Calculated properties

HISS predicts that Fe4Pd5 [I4/mmm] (remark: doubtful: it relaxed to a cell whose proportions differ from the given one's by over 8%) has a volume per atom of 14.9 Å3/atom.
GGA-PBEsol predicts that Heusler ScNi₂In has a volume per atom of 14.8 Å3/atom.